Simulation summary

* MoRu in P$\bar{6}$m2, (11$\bar{2}$0) surface, 5.5-Å-thick slab: PBE ⟨d$_{NN}$⟩ 2.590 Å, film thickness (nucleus to nucleus) 3.793 Å, shortest interatomic distance d$_{min}$ 2.584 Å
* AuGa, film, in (001) orientation,, approximately 13 Å thick, with Sn on the outermost Ga sites: PBEsol ⟨d$_{NN}$⟩ 2.623 Å, thickness between the outermost atoms 12.19 Å, first-neighbor distance from a substitutional site to the film's host atoms 2.800 Å